Relaxed structures from a DFT study of interstitial H near the interface of pseudomorphic Al0.5Ga0.5N on GaN(0001)

They can include metastable forms and reference structures, such as a clean host or a free molecule. Learned potentials proposed many of the starting structures, and made any amorphous part.

A periodic cell (Al40Ga120HN160, charge +1), relaxed in r2SCAN:
321
Lattice="12.7344 0 0 0 11.0283 0 0 0 25.6158" pbc="T T T"
H 11.78 2.401 0.355
N 6.361 1.844 0.719
N 9.561 1.827 0.683
N 3.157 1.85 0.668
N 12.622 1.905 0.679
N 1.616 4.618 0.675
N 4.783 4.602 0.72
N 7.965 4.588 0.678
N 11.162 4.587 0.729
N 0 7.349 0.676
N 9.548 7.341 0.719
N 3.189 7.37 0.718
N 6.366 7.353 0.676
N 1.57 10.129 0.713
N 4.767 10.117 0.673
N 7.957 10.11 0.722
N 11.13 10.076 0.676
Ga 4.77 0.919 1.333
Ga 7.947 0.921 1.347
Ga 3.195 3.689 1.341
Ga 6.375 3.683 1.349
Ga 4.783 6.444 1.347
Ga 7.948 6.425 1.336
Ga 11.142 6.443 1.349
Ga 1.601 6.459 1.339
Ga 3.19 9.202 1.345
Ga 6.356 9.188 1.334
Ga 12.722 9.174 1.342
Ga 11.046 0.805 1.413
Ga 1.648 0.897 1.36
Ga 9.543 3.674 1.35
Ga 0.061 3.812 1.427
Ga 9.532 9.168 1.351
N 1.569 0.936 3.279
N 4.76 0.925 3.288
N 7.953 0.923 3.299
N 11.129 0.908 3.324
N 0.007 3.692 3.334
N 3.179 3.683 3.294
N 6.366 3.68 3.3
N 9.549 3.675 3.301
N 1.589 6.439 3.295
N 4.772 6.441 3.299
N 7.952 6.433 3.293
N 11.141 6.436 3.301
N 3.174 9.204 3.295
N 6.357 9.194 3.291
N 9.545 9.19 3.303
N 12.725 9.191 3.295
Ga 6.357 1.842 3.935
Ga 12.719 1.846 3.948
Ga 3.18 1.85 3.939
Ga 4.777 4.603 3.937
Ga 7.954 4.599 3.942
Ga 3.182 7.362 3.937
Ga 6.364 7.357 3.938
Ga 9.542 7.35 3.939
Ga 12.732 7.352 3.944
Ga 1.58 10.11 3.936
Ga 4.771 10.115 3.937
Ga 7.949 10.11 3.937
Ga 9.532 1.844 3.956
Ga 1.608 4.613 3.965
Ga 11.129 4.606 3.954
Ga 11.134 10.091 3.964
N 3.175 1.841 5.886
N 6.36 1.841 5.887
N 9.544 1.841 5.899
N 12.727 1.842 5.891
N 1.592 4.601 5.904
N 4.771 4.599 5.889
N 7.956 4.597 5.893
N 11.138 4.599 5.899
N 3.179 7.359 5.888
N 6.364 7.356 5.89
N 9.547 7.354 5.891
N 12.732 7.355 5.894
N 1.585 10.117 5.885
N 4.77 10.114 5.887
N 7.954 10.112 5.889
N 11.137 10.108 5.904
Ga 1.586 0.923 6.535
Ga 4.77 0.922 6.529
Ga 7.95 0.92 6.534
Ga 11.136 0.921 6.537
Ga 3.184 3.679 6.536
Ga 6.363 3.679 6.531
Ga 9.545 3.68 6.538
Ga 12.731 3.681 6.537
Ga 1.591 6.441 6.538
Ga 4.771 6.438 6.53
Ga 7.954 6.436 6.532
Ga 11.138 6.439 6.537
Ga 3.179 9.196 6.529
Ga 6.362 9.193 6.529
Ga 9.541 9.19 6.537
Ga 12.732 9.192 6.537
N 1.587 0.922 8.485
N 4.771 0.922 8.48
N 7.954 0.921 8.486
N 11.139 0.921 8.485
N 3.182 3.677 8.484
N 6.364 3.678 8.484
N 9.548 3.678 8.486
N 12.731 3.678 8.488
N 1.589 6.437 8.486
N 4.771 6.436 8.483
N 7.956 6.435 8.483
N 11.139 6.436 8.488
N 3.179 9.194 8.482
N 6.363 9.193 8.481
N 9.546 9.191 8.488
N 12.732 9.193 8.485
Ga 3.182 1.84 9.122
Ga 6.362 1.84 9.123
Ga 9.547 1.84 9.123
Ga 12.73 1.84 9.127
Ga 1.591 4.598 9.122
Ga 4.772 4.597 9.123
Ga 7.956 4.598 9.122
Ga 11.138 4.597 9.126
Ga 3.181 7.355 9.124
Ga 6.365 7.355 9.12
Ga 9.546 7.353 9.126
Ga 12.733 7.355 9.124
Ga 1.588 10.111 9.125
Ga 4.773 10.113 9.119
Ga 7.953 10.11 9.124
Ga 11.14 10.111 9.122
N 3.184 1.84 11.073
N 6.362 1.838 11.078
N 9.551 1.84 11.074
N 12.73 1.838 11.08
N 1.593 4.597 11.073
N 4.771 4.595 11.078
N 7.959 4.597 11.073
N 11.139 4.595 11.08
N 0.001 7.355 11.075
N 3.18 7.353 11.078
N 6.368 7.355 11.072
N 9.546 7.352 11.08
N 1.588 10.109 11.079
N 4.776 10.112 11.071
N 7.954 10.109 11.079
N 11.143 10.111 11.074
Ga 1.592 0.921 11.709
Ga 4.772 0.919 11.718
Ga 7.958 0.921 11.708
Ga 11.139 0.919 11.719
Ga 0 3.678 11.709
Ga 3.18 3.676 11.718
Ga 6.367 3.678 11.707
Ga 9.547 3.676 11.719
Ga 1.589 6.433 11.718
Ga 4.776 6.435 11.707
Ga 7.955 6.433 11.718
Ga 11.142 6.435 11.709
Ga 3.184 9.193 11.708
Ga 6.363 9.19 11.717
Ga 9.55 9.192 11.708
Ga 12.731 9.19 11.719
N 1.623 0.938 13.661
N 4.745 0.901 13.683
N 7.991 0.938 13.659
N 11.112 0.901 13.684
N 0.032 3.694 13.661
N 3.153 3.658 13.683
N 6.399 3.695 13.659
N 9.52 3.658 13.684
N 1.561 6.415 13.683
N 7.928 6.415 13.683
N 4.807 6.452 13.659
N 11.174 6.452 13.66
N 3.215 9.209 13.659
N 6.336 9.172 13.682
N 9.582 9.209 13.66
N 12.704 9.173 13.684
Ga 0.002 1.839 14.277
Al 3.185 1.838 14.264
Ga 6.369 1.839 14.275
Al 9.551 1.838 14.264
Al 1.593 4.595 14.264
Ga 4.778 4.596 14.275
Al 7.96 4.595 14.264
Ga 11.144 4.596 14.276
Al 0.001 7.352 14.264
Ga 3.186 7.353 14.275
Al 6.368 7.352 14.263
Ga 9.552 7.353 14.276
Ga 1.594 10.11 14.276
Al 4.776 10.109 14.263
Ga 7.96 10.11 14.275
Al 11.143 10.11 14.264
N 3.153 1.818 16.16
N 9.52 1.818 16.161
N 0.032 1.854 16.237
N 6.399 1.855 16.235
N 1.56 4.575 16.16
N 4.808 4.612 16.234
N 7.928 4.575 16.16
N 11.174 4.611 16.236
N 6.336 7.332 16.159
N 12.703 7.332 16.159
N 3.215 7.368 16.234
N 9.582 7.368 16.235
N 1.623 10.126 16.236
N 4.745 10.089 16.159
N 7.99 10.126 16.235
N 11.111 10.09 16.161
Al 1.599 0.921 16.797
Ga 4.771 0.913 16.799
Al 7.965 0.92 16.796
Ga 11.136 0.914 16.801
Al 0.006 3.678 16.797
Ga 3.179 3.672 16.799
Al 6.374 3.678 16.797
Ga 9.544 3.671 16.8
Ga 1.586 6.428 16.799
Al 4.782 6.435 16.796
Ga 7.953 6.428 16.801
Al 11.148 6.435 16.796
Al 3.191 9.191 16.795
Ga 6.362 9.185 16.8
Al 9.556 9.191 16.796
Ga 12.728 9.184 16.799
N 1.631 0.938 18.696
N 7.997 0.937 18.693
N 0.038 3.695 18.696
N 6.406 3.695 18.693
N 4.814 6.452 18.692
N 11.18 6.452 18.693
N 3.223 9.208 18.691
N 9.588 9.208 18.692
N 4.748 0.899 18.761
N 11.114 0.899 18.766
N 3.156 3.657 18.761
N 9.522 3.656 18.763
N 1.563 6.414 18.762
N 7.93 6.413 18.763
N 6.339 9.17 18.762
N 12.705 9.169 18.761
Ga 0.011 1.841 19.325
Al 3.187 1.836 19.321
Ga 6.379 1.841 19.326
Al 9.548 1.835 19.325
Al 1.594 4.593 19.323
Ga 4.788 4.599 19.326
Al 7.958 4.591 19.328
Ga 11.151 4.599 19.325
Al -0.001 7.347 19.325
Al 6.367 7.348 19.327
Ga 3.196 7.354 19.325
Ga 9.56 7.354 19.327
Ga 1.603 10.107 19.32
Al 4.776 10.105 19.326
Ga 7.969 10.112 19.326
Al 11.14 10.102 19.323
N 3.159 1.818 21.217
N 9.517 1.816 21.223
N 1.564 4.575 21.219
N 7.93 4.572 21.224
N 6.336 7.33 21.223
N 12.702 7.328 21.222
N 4.744 10.087 21.222
N 11.109 10.082 21.22
N 0.038 1.852 21.302
N 6.404 1.855 21.293
N 4.813 4.612 21.292
N 11.177 4.612 21.293
N 3.22 7.368 21.291
N 9.585 7.367 21.294
N 1.628 10.119 21.287
N 7.994 10.125 21.293
Al 1.616 0.911 21.828
Ga 11.128 0.904 21.836
Al 0.011 3.687 21.841
Ga 3.183 3.672 21.85
Ga 12.729 9.18 21.849
Ga 4.776 0.912 21.852
Al 7.965 0.918 21.857
Al 6.377 3.677 21.857
Ga 9.546 3.669 21.856
Ga 1.589 6.429 21.852
Al 4.785 6.434 21.856
Ga 7.953 6.425 21.856
Al 11.149 6.435 21.856
Al 3.195 9.188 21.853
Ga 6.362 9.182 21.855
Al 9.555 9.188 21.856
N 1.658 0.922 23.736
N 0.047 3.695 23.749
N 4.747 0.9 23.818
N 8 0.936 23.757
N 11.117 0.892 23.813
N 3.155 3.657 23.817
N 6.41 3.696 23.756
N 9.527 3.651 23.826
N 1.562 6.413 23.818
N 7.927 6.409 23.82
N 4.815 6.453 23.755
N 11.183 6.451 23.757
N 3.223 9.209 23.754
N 6.335 9.169 23.819
N 9.588 9.207 23.756
N 12.702 9.167 23.817
Ga 0.044 1.815 24.229
Al 3.196 1.842 24.377
Ga 6.377 1.842 24.379
Al 9.547 1.829 24.386
Al 1.601 4.598 24.384
Ga 4.789 4.6 24.38
Al 7.962 4.591 24.393
Ga 11.153 4.601 24.377
Al 0.002 7.347 24.389
Al 6.368 7.349 24.391
Ga 3.195 7.354 24.378
Ga 9.555 7.35 24.38
Ga 1.601 10.096 24.368
Al 4.777 10.108 24.387
Ga 7.963 10.107 24.382
Al 11.14 10.097 24.386

A periodic cell (Al40Ga120HN160, charge +1), relaxed in r2SCAN:
321
Lattice="12.7344 0 0 0 11.0283 0 0 0 25.6158" pbc="T T T"
H 1.591 3.461 0.349
N 1.587 4.458 0.617
N 6.367 1.838 0.723
N 9.549 1.837 0.678
N 0 1.853 0.727
N 3.181 1.853 0.681
N 4.807 4.608 0.718
N 7.957 4.6 0.673
N 11.113 4.608 0.718
N 0.001 7.328 0.67
N 3.182 7.33 0.714
N 6.366 7.356 0.675
N 9.55 7.358 0.72
N 1.593 10.11 0.722
N 4.77 10.101 0.674
N 7.96 10.112 0.72
N 11.142 10.102 0.674
Ga 4.777 0.904 1.334
Ga 7.963 0.918 1.348
Ga 11.129 0.904 1.335
Ga 9.521 3.669 1.338
Ga 7.953 6.434 1.336
Ga 3.19 9.196 1.346
Ga 6.366 9.188 1.335
Ga 9.55 9.195 1.348
Ga 12.726 9.192 1.335
Ga 1.596 0.917 1.36
Ga 3.321 3.651 1.413
Ga 6.397 3.675 1.351
Ga 12.597 3.657 1.423
Ga 4.798 6.442 1.353
Ga 11.128 6.442 1.354
Ga 1.585 6.51 1.362
N 1.593 0.917 3.306
N 4.771 0.913 3.291
N 7.96 0.918 3.3
N 11.141 0.913 3.291
N 3.193 3.672 3.322
N 6.369 3.674 3.302
N 9.547 3.672 3.295
N 12.723 3.674 3.33
N 1.589 6.409 3.279
N 4.779 6.43 3.302
N 7.956 6.429 3.293
N 11.141 6.43 3.302
N -0.001 9.179 3.289
N 3.183 9.181 3.296
N 6.365 9.187 3.292
N 9.551 9.189 3.3
Ga 6.367 1.833 3.937
Ga 9.549 1.834 3.941
Ga 7.959 4.595 3.943
Ga 3.191 7.346 3.94
Ga 12.725 7.347 3.943
Ga 6.372 7.354 3.941
Ga 9.544 7.353 3.938
Ga 1.59 10.1 3.937
Ga 4.777 10.103 3.939
Ga 7.957 10.108 3.936
Ga 11.141 10.103 3.939
Ga 3.187 1.821 3.955
Ga 12.729 1.82 3.952
Ga 1.592 4.582 3.951
Ga 4.793 4.6 3.96
Ga 11.121 4.6 3.96
N 3.183 1.833 5.898
N 6.365 1.835 5.89
N 9.551 1.835 5.892
N 12.733 1.833 5.896
N 1.591 4.59 5.892
N 4.777 4.593 5.902
N 7.958 4.592 5.894
N 11.139 4.593 5.902
N 0.002 7.346 5.888
N 3.18 7.346 5.886
N 6.366 7.35 5.892
N 9.55 7.349 5.89
N 1.591 10.105 5.888
N 4.773 10.105 5.889
N 7.958 10.107 5.889
N 11.143 10.105 5.889
Ga 1.59 0.913 6.537
Ga 4.777 0.914 6.534
Ga 7.957 0.915 6.531
Ga 11.139 0.914 6.534
Ga 3.185 3.672 6.537
Ga 6.369 3.671 6.537
Ga 9.546 3.671 6.537
Ga 12.731 3.671 6.537
Ga 1.591 6.429 6.536
Ga 4.776 6.433 6.537
Ga 7.958 6.431 6.533
Ga 11.139 6.433 6.537
Ga -0.001 9.187 6.531
Ga 3.182 9.186 6.531
Ga 6.367 9.188 6.531
Ga 9.548 9.188 6.531
N 1.59 0.915 8.487
N 4.774 0.916 8.484
N 7.957 0.917 8.484
N 11.141 0.916 8.484
N 3.182 3.674 8.485
N 6.366 3.673 8.488
N 9.549 3.674 8.486
N 12.733 3.674 8.487
N 1.591 6.43 8.483
N 4.773 6.432 8.487
N 7.958 6.431 8.483
N 11.141 6.432 8.487
N -0.001 9.187 8.481
N 3.182 9.187 8.483
N 6.366 9.188 8.482
N 9.549 9.188 8.484
Ga 3.184 1.836 9.123
Ga 6.365 1.834 9.125
Ga 9.55 1.836 9.123
Ga 12.731 1.834 9.125
Ga 1.591 4.593 9.124
Ga 4.773 4.593 9.125
Ga 7.959 4.594 9.123
Ga 11.14 4.593 9.125
Ga 3.181 7.35 9.126
Ga 0 7.351 9.123
Ga 6.367 7.352 9.122
Ga 9.548 7.35 9.124
Ga 1.589 10.105 9.124
Ga 4.775 10.107 9.121
Ga 7.957 10.107 9.123
Ga 11.142 10.107 9.121
N 3.184 1.838 11.074
N 6.363 1.835 11.079
N 9.552 1.838 11.074
N 12.731 1.836 11.079
N 1.593 4.595 11.075
N 4.771 4.593 11.079
N 7.96 4.595 11.074
N 11.139 4.593 11.079
N 3.179 7.35 11.079
N 9.547 7.35 11.079
N 0.001 7.352 11.074
N 6.368 7.352 11.073
N 1.588 10.106 11.079
N 4.776 10.109 11.073
N 7.955 10.107 11.078
N 11.144 10.109 11.073
Ga 1.592 0.919 11.708
Ga 4.772 0.916 11.719
Ga 7.959 0.918 11.708
Ga 11.139 0.916 11.719
Ga 0 3.676 11.709
Ga 3.18 3.674 11.719
Ga 6.367 3.676 11.708
Ga 9.547 3.674 11.719
Ga 1.588 6.431 11.72
Ga 4.776 6.433 11.708
Ga 7.956 6.431 11.719
Ga 11.142 6.433 11.708
Ga 3.184 9.19 11.709
Ga 6.364 9.188 11.718
Ga 9.551 9.19 11.708
Ga 12.731 9.188 11.719
N 1.622 0.938 13.66
N 4.743 0.901 13.683
N 7.989 0.937 13.659
N 11.111 0.901 13.683
N 0.031 3.695 13.661
N 3.151 3.658 13.684
N 6.397 3.695 13.66
N 9.519 3.658 13.683
N 1.56 6.415 13.684
N 7.927 6.416 13.683
N 4.806 6.452 13.66
N 11.173 6.452 13.66
N 3.214 9.209 13.66
N 6.335 9.173 13.683
N 9.581 9.209 13.659
N 12.702 9.172 13.684
Ga 0 1.839 14.276
Al 3.183 1.838 14.265
Ga 6.367 1.839 14.276
Al 9.55 1.838 14.264
Al 1.591 4.596 14.265
Ga 4.776 4.596 14.276
Al 7.958 4.596 14.264
Ga 11.143 4.596 14.276
Al -0.001 7.353 14.265
Ga 3.184 7.353 14.276
Al 6.367 7.353 14.264
Ga 9.551 7.354 14.276
Ga 1.592 10.11 14.276
Al 4.775 10.11 14.264
Ga 7.959 10.11 14.276
Al 11.142 10.11 14.264
N 3.15 1.821 16.161
N 9.517 1.82 16.16
N 0.029 1.857 16.236
N 6.396 1.856 16.235
N 1.558 4.577 16.162
N 4.804 4.614 16.236
N 7.925 4.577 16.159
N 11.171 4.613 16.236
N 6.334 7.335 16.159
N 12.701 7.335 16.161
N 3.212 7.371 16.236
N 9.579 7.371 16.235
N 1.62 10.128 16.235
N 4.742 10.092 16.16
N 7.988 10.128 16.235
N 11.109 10.091 16.16
Al 1.595 0.923 16.797
Ga 4.767 0.916 16.8
Al 7.962 0.923 16.797
Ga 11.133 0.916 16.8
Al 0.003 3.68 16.798
Ga 3.175 3.673 16.802
Al 6.371 3.68 16.796
Ga 9.541 3.672 16.8
Ga 1.583 6.43 16.802
Al 4.779 6.438 16.796
Ga 7.95 6.43 16.8
Al 11.145 6.438 16.796
Al 3.187 9.195 16.797
Ga 6.359 9.187 16.801
Al 9.554 9.194 16.797
Ga 12.726 9.188 16.8
N 1.626 0.941 18.693
N 7.993 0.942 18.693
N 0.034 3.699 18.696
N 6.402 3.698 18.692
N 4.811 6.456 18.692
N 11.175 6.456 18.692
N 3.218 9.215 18.693
N 9.585 9.213 18.693
N 4.743 0.903 18.763
N 11.109 0.903 18.763
N 3.151 3.66 18.766
N 9.517 3.659 18.762
N 1.559 6.418 18.766
N 7.926 6.417 18.762
N 6.335 9.174 18.763
N 12.701 9.176 18.763
Ga 0.006 1.842 19.325
Al 3.179 1.836 19.325
Ga 6.374 1.844 19.326
Al 9.545 1.838 19.326
Al 1.587 4.595 19.327
Ga 4.785 4.603 19.323
Al 7.954 4.595 19.326
Ga 11.146 4.603 19.323
Ga 3.193 7.361 19.322
Al 6.364 7.353 19.326
Ga 9.556 7.36 19.326
Al 12.726 7.354 19.323
Ga 1.598 10.116 19.327
Al 4.772 10.11 19.327
Ga 7.966 10.116 19.327
Al 11.136 10.11 19.327
N 3.148 1.818 21.223
N 9.514 1.82 21.222
N 1.556 4.58 21.23
N 7.923 4.578 21.222
N 6.332 7.335 21.222
N 12.694 7.339 21.22
N 4.741 10.092 21.223
N 11.105 10.092 21.223
N 0.03 1.857 21.292
N 6.398 1.859 21.293
N 4.81 4.618 21.29
N 11.169 4.618 21.289
N 3.218 7.377 21.29
N 9.58 7.374 21.292
N 1.622 10.132 21.296
N 7.989 10.131 21.292
Ga 3.185 3.67 21.837
Al 12.728 3.679 21.841
Ga 1.583 6.447 21.829
Al 1.595 0.926 21.858
Ga 4.77 0.916 21.854
Al 7.962 0.924 21.857
Ga 11.13 0.916 21.853
Al 6.373 3.681 21.855
Ga 9.539 3.673 21.853
Al 4.783 6.44 21.853
Ga 7.95 6.431 21.854
Al 11.142 6.439 21.853
Al 3.189 9.2 21.855
Ga 6.36 9.188 21.855
Al 9.553 9.196 21.857
Ga 12.723 9.193 21.854
N 0.03 3.704 23.744
N 1.627 0.949 23.762
N 4.742 0.903 23.82
N 7.995 0.943 23.756
N 11.107 0.903 23.82
N 3.151 3.665 23.809
N 6.403 3.699 23.755
N 9.515 3.658 23.818
N 1.558 6.44 23.804
N 7.924 6.416 23.818
N 4.812 6.457 23.755
N 11.177 6.457 23.755
N 3.219 9.217 23.757
N 6.333 9.174 23.818
N 9.586 9.214 23.755
N 12.699 9.176 23.821
Al 1.589 4.631 24.264
Al 3.189 1.839 24.383
Ga 6.375 1.843 24.382
Al 9.545 1.839 24.391
Ga 12.73 1.843 24.373
Ga 4.787 4.603 24.373
Al 7.956 4.598 24.387
Ga 11.139 4.603 24.373
Ga 3.197 7.364 24.367
Al 6.368 7.356 24.389
Ga 9.551 7.36 24.38
Al 12.724 7.358 24.377
Ga 1.596 10.117 24.38
Al 4.776 10.11 24.388
Ga 7.963 10.115 24.382
Al 11.136 10.11 24.388

A periodic cell (Al40Ga120HN160, charge +1), relaxed in r2SCAN:
321
Lattice="12.7344 0 0 0 11.0283 0 0 0 25.6158" pbc="T T T"
H 0.956 2.393 0.344
N 3.169 1.826 0.683
N 6.376 1.843 0.719
N 9.572 1.849 0.668
N 0.115 1.903 0.682
N 1.572 4.583 0.683
N 4.769 4.589 0.724
N 7.951 4.598 0.676
N 11.117 4.62 0.72
N 3.19 7.341 0.719
N 12.73 7.348 0.677
N 6.364 7.352 0.677
N 9.548 7.368 0.719
N 1.603 10.076 0.721
N 4.777 10.107 0.678
N 7.966 10.118 0.719
N 11.162 10.125 0.669
Ga 4.787 0.913 1.336
Ga 7.963 0.924 1.346
Ga 11.085 0.888 1.347
Ga 6.369 3.682 1.349
Ga 9.529 3.688 1.342
Ga 1.592 6.437 1.337
Ga 4.786 6.43 1.349
Ga 7.95 6.436 1.336
Ga 0.001 9.173 1.343
Ga 6.367 9.187 1.335
Ga 9.552 9.199 1.346
Ga 1.688 0.812 1.427
Ga 3.18 3.673 1.35
Ga 12.686 3.809 1.427
Ga 11.133 6.463 1.352
Ga 3.211 9.168 1.351
N 1.605 0.91 3.333
N 4.78 0.92 3.292
N 7.973 0.926 3.296
N 11.165 0.933 3.27
N 3.181 3.674 3.301
N 6.371 3.679 3.301
N 9.55 3.681 3.295
N 12.731 3.691 3.334
N 1.592 6.433 3.294
N 4.781 6.434 3.301
N 7.961 6.438 3.293
N 11.145 6.44 3.303
N 0.005 9.19 3.296
N 3.192 9.19 3.303
N 6.372 9.193 3.292
N 9.562 9.202 3.296
Ga 0.012 1.845 3.948
Ga 6.374 1.841 3.936
Ga 9.556 1.849 3.939
Ga 4.78 4.597 3.939
Ga 7.957 4.602 3.941
Ga 3.19 7.35 3.94
Ga 0.003 7.351 3.945
Ga 6.371 7.356 3.938
Ga 9.55 7.36 3.937
Ga 4.784 10.11 3.941
Ga 7.963 10.113 3.934
Ga 11.154 10.11 3.94
Ga 3.204 1.843 3.957
Ga 1.605 4.606 3.958
Ga 11.126 4.61 3.962
Ga 1.599 10.089 3.962
N 0.005 1.841 5.891
N 3.19 1.84 5.9
N 6.372 1.84 5.888
N 9.559 1.84 5.886
N 1.596 4.598 5.901
N 4.778 4.596 5.891
N 7.962 4.598 5.891
N 11.142 4.6 5.903
N 0.003 7.354 5.894
N 3.186 7.353 5.892
N 6.37 7.354 5.89
N 9.553 7.357 5.889
N 1.596 10.107 5.903
N 4.779 10.111 5.892
N 7.963 10.113 5.886
N 11.148 10.116 5.887
Ga 1.597 0.919 6.538
Ga 4.783 0.919 6.535
Ga 7.963 0.921 6.529
Ga 11.147 0.922 6.536
Ga 0.002 3.68 6.538
Ga 3.189 3.679 6.539
Ga 6.37 3.678 6.531
Ga 9.55 3.678 6.536
Ga 1.595 6.438 6.538
Ga 4.779 6.434 6.532
Ga 7.962 6.437 6.531
Ga 11.143 6.44 6.538
Ga 0.001 9.191 6.537
Ga 3.191 9.189 6.537
Ga 6.372 9.192 6.53
Ga 9.553 9.195 6.53
N 1.593 0.92 8.488
N 4.778 0.92 8.484
N 7.962 0.921 8.482
N 11.145 0.921 8.483
N 0.001 3.677 8.488
N 3.185 3.677 8.487
N 6.368 3.677 8.484
N 9.551 3.676 8.484
N 1.593 6.435 8.486
N 4.777 6.434 8.485
N 7.961 6.435 8.482
N 11.143 6.435 8.488
N 0 9.192 8.485
N 3.186 9.191 8.488
N 6.37 9.192 8.481
N 9.553 9.193 8.483
Ga 0.001 1.839 9.127
Ga 3.188 1.839 9.123
Ga 6.369 1.839 9.123
Ga 9.553 1.839 9.123
Ga 1.594 4.597 9.124
Ga 4.777 4.596 9.125
Ga 7.96 4.598 9.121
Ga 11.142 4.596 9.125
Ga 0.002 7.354 9.125
Ga 3.185 7.352 9.126
Ga 6.37 7.354 9.12
Ga 9.55 7.354 9.124
Ga 1.593 10.109 9.125
Ga 4.78 10.111 9.122
Ga 7.96 10.11 9.122
Ga 11.145 10.111 9.123
N 3.186 1.839 11.074
N 6.365 1.837 11.078
N 9.553 1.839 11.074
N 12.732 1.837 11.081
N 1.594 4.596 11.075
N 4.773 4.594 11.079
N 7.961 4.597 11.073
N 11.14 4.594 11.079
N 0.002 7.354 11.075
N 3.181 7.351 11.08
N 6.369 7.354 11.072
N 9.548 7.352 11.078
N 1.589 10.108 11.08
N 4.778 10.111 11.074
N 7.957 10.108 11.077
N 11.145 10.111 11.074
Ga 1.593 0.92 11.709
Ga 4.774 0.918 11.719
Ga 7.96 0.92 11.708
Ga 11.14 0.918 11.72
Ga 0.001 3.677 11.709
Ga 3.182 3.675 11.719
Ga 6.368 3.677 11.708
Ga 9.548 3.675 11.719
Ga 1.59 6.432 11.72
Ga 4.777 6.434 11.708
Ga 7.956 6.432 11.718
Ga 11.143 6.434 11.708
Ga 3.185 9.191 11.708
Ga 6.365 9.189 11.718
Ga 9.552 9.192 11.708
Ga 12.732 9.19 11.72
N 1.622 0.937 13.661
N 4.743 0.9 13.683
N 7.989 0.937 13.66
N 11.11 0.901 13.685
N 0.03 3.694 13.661
N 3.151 3.657 13.684
N 6.397 3.694 13.659
N 9.518 3.658 13.684
N 1.559 6.414 13.684
N 7.926 6.415 13.682
N 4.806 6.451 13.66
N 11.172 6.451 13.66
N 3.214 9.208 13.66
N 6.335 9.172 13.682
N 9.581 9.208 13.66
N 12.702 9.172 13.684
Ga 0 1.838 14.277
Al 3.182 1.837 14.265
Ga 6.367 1.838 14.275
Al 9.549 1.838 14.264
Al 1.591 4.594 14.265
Ga 4.775 4.595 14.276
Al 7.957 4.595 14.263
Ga 11.142 4.595 14.276
Ga 3.184 7.352 14.276
Al 6.366 7.352 14.264
Ga 9.55 7.352 14.275
Al 12.733 7.351 14.264
Ga 1.592 10.11 14.276
Al 4.774 10.109 14.264
Ga 7.958 10.109 14.275
Al 11.141 10.109 14.264
N 3.148 1.817 16.161
N 9.515 1.818 16.161
N 0.027 1.854 16.238
N 6.394 1.854 16.235
N 1.556 4.574 16.161
N 4.802 4.611 16.235
N 7.923 4.575 16.159
N 11.169 4.611 16.236
N 6.331 7.332 16.16
N 12.699 7.331 16.16
N 3.211 7.368 16.235
N 9.577 7.368 16.234
N 1.619 10.125 16.236
N 4.74 10.089 16.16
N 7.985 10.125 16.234
N 11.107 10.089 16.161
Al 1.593 0.92 16.798
Ga 4.765 0.913 16.8
Al 7.959 0.92 16.796
Ga 11.131 0.913 16.801
Al 0.001 3.678 16.798
Ga 3.173 3.67 16.801
Al 6.368 3.677 16.797
Ga 9.539 3.671 16.799
Ga 1.582 6.428 16.8
Al 4.777 6.434 16.797
Ga 7.948 6.427 16.8
Al 11.143 6.435 16.796
Al 3.186 9.191 16.796
Ga 6.356 9.184 16.801
Al 9.551 9.191 16.795
Ga 12.724 9.184 16.799
N 1.622 0.937 18.697
N 7.988 0.937 18.692
N 0.031 3.694 18.696
N 6.397 3.694 18.693
N 4.806 6.451 18.694
N 11.173 6.452 18.692
N 3.216 9.208 18.693
N 9.58 9.208 18.691
N 4.739 0.898 18.763
N 11.106 0.898 18.766
N 3.148 3.656 18.763
N 9.513 3.657 18.761
N 1.556 6.413 18.763
N 7.922 6.413 18.762
N 6.331 9.169 18.763
N 12.699 9.168 18.762
Ga 0.003 1.84 19.325
Al 3.177 1.834 19.326
Ga 6.369 1.841 19.326
Al 9.538 1.835 19.321
Al 1.586 4.592 19.325
Ga 4.779 4.598 19.328
Al 7.949 4.591 19.326
Ga 11.143 4.599 19.323
Al 6.359 7.348 19.327
Al 12.726 7.346 19.326
Ga 3.188 7.354 19.327
Ga 9.553 7.354 19.326
Ga 1.596 10.108 19.323
Al 4.768 10.104 19.327
Ga 7.961 10.111 19.326
Al 11.133 10.1 19.321
N 3.146 1.816 21.223
N 9.503 1.818 21.217
N 1.553 4.574 21.223
N 7.917 4.573 21.222
N 6.327 7.329 21.223
N 12.695 7.328 21.222
N 4.736 10.086 21.223
N 11.101 10.079 21.217
N 0.024 1.852 21.302
N 6.392 1.855 21.293
N 4.8 4.61 21.295
N 11.166 4.614 21.29
N 3.211 7.367 21.294
N 9.576 7.367 21.292
N 1.62 10.12 21.29
N 7.985 10.126 21.293
Al 1.6 0.912 21.841
Ga 11.112 0.902 21.821
Al 12.731 3.687 21.841
Ga 4.764 0.91 21.854
Al 7.953 0.919 21.855
Ga 3.171 3.669 21.857
Al 6.365 3.677 21.858
Ga 9.534 3.672 21.85
Ga 1.58 6.428 21.854
Al 4.776 6.432 21.858
Ga 7.944 6.426 21.855
Al 11.14 6.436 21.855
Al 3.187 9.188 21.857
Ga 6.354 9.182 21.855
Al 9.547 9.187 21.855
Ga 12.723 9.18 21.85
N 1.619 0.932 23.749
N 0.024 3.694 23.749
N 4.736 0.895 23.821
N 7.988 0.939 23.755
N 11.079 0.883 23.799
N 3.139 3.65 23.826
N 6.396 3.696 23.757
N 9.511 3.656 23.817
N 1.552 6.411 23.82
N 4.808 6.45 23.757
N 7.92 6.412 23.819
N 11.174 6.453 23.756
N 3.217 9.208 23.757
N 6.33 9.168 23.819
N 9.582 9.208 23.755
N 12.698 9.168 23.818
Ga 12.694 1.815 24.227
Al 3.182 1.829 24.386
Ga 6.367 1.842 24.379
Al 9.533 1.841 24.378
Al 1.583 4.597 24.386
Ga 4.775 4.595 24.384
Al 7.948 4.595 24.39
Ga 11.135 4.602 24.376
Ga 3.188 7.35 24.38
Al 6.361 7.349 24.392
Al 12.727 7.347 24.39
Ga 9.548 7.353 24.378
Ga 1.596 10.101 24.377
Al 4.772 10.104 24.392
Ga 7.959 10.111 24.379
Al 11.135 10.095 24.378
